Simulation summary

GGA-PBEsol predicts that the Sc adatom on Al/Sc-terminated L12 Al3Sc(111) (ideal cut) (remark: the same calculation in r2SCAN missed its lab check on pure metals' adatoms) has a saddle-point energy for migration relative to the initial site of 0.44 eV and a diffusion activation energy including the defect formation energy, for the stoichiometric crystal at 300 °C of 2.09 eV.

r²SCAN with HSE06 band edges gives K substituting for Si in α-Si3N4 (Wyckoff position 6c, coordinated by 4 N at an average distance of 1.74 Å) (remark: such peaks were too low in GaN) a peak photon energy emitted if hole capture by the -2 charge state is radiative of 1.17 eV.

ωB97M-V//ωB97X-D3(BJ) gives VO2F⁻(g) → VOF(g) + O⁻(g) (remark: not checked against measurements; unsure, as CCSD(T) disagrees) an energy change on dissociation at 0 K of 6.59 eV.

r²SCAN+rVV10 predicts that the reaction Si-H + NH3 → Si-NH2 + H2 of one molecule with one Si-H bond in hydrogenated amorphous silicon carbon nitride (SiCN:H) with 21 at.% H (model composition Si46N32C26H28) (at one 1.48 Å bond picked as typical, with the attacked Si bonded to 1 H, 1 N and 2 C, and the leaving H to 1 Si, in the product) (remark: the glass is a bond-switching model) has an atoms-in-molecules (AIM) charge on the Si undergoing attack of 2.91 e and a Bader effective charge of the N atom originating from the molecule of -1.64 e.

ωB97M-V/C-PCM//B3LYP-D4 predicts that the H2O + Si(OH)3(OHfF3) reaction yielding Si(OH)4 + HfF3(OH) in water (1 M undissociated species in pure water, implicit solvent only) (remark: checked against only a few measurements) has a reaction Gibbs energy Δ_rG at 25 °C of 3.8 kJ mol⁻¹.

rev-vdW-DF2//r²SCAN+rVV10 predicts that the reaction O-H* + AlMe3 → O-AlMe2* + CH4 (first ligand exchange) on amorphous Ta2O5 with a surface OH concentration of 4.7 per nm² (1.27 nm² slab cell) (remark: not checked against measurements; one patch of a glass that a learned potential made) has a reactant adsorption energy (negative if bound) of -1.47 eV, an energy change on going from the separated reactants to the separated products of -2.72 eV, an energy change from the separated reactants to the separated products, at the energetically preferred site found of -3.07 eV, a ΔE_rxn from the separated reactants to the adsorbed products, prior to desorption of -2.88 eV and a ΔE_des of the gaseous product of 0.15 eV.

PBE0-D3(BJ)//ωB97X-D3(BJ) gives the gas-phase dissociation GeH3Me → GeH3 + CH3 (remark: not checked against measurements) a bond dissociation energy (BDE) at 0 K of 3.24 eV.

PBE0-D3(BJ)//ωB97X-D3(BJ) gives the gas-phase ion-pair formation e⁻ + (SiMe2OMe)2O → CH3Si(O)(CH3)OSi(CH3)2OCH3⁺ (rearranged) + CH3⁻ + e⁻ (parent molecule: 1,3-dimethoxytetramethyldisiloxane) (remark: not checked against measurements) a thermochemical threshold at 0 K of 8.78 eV.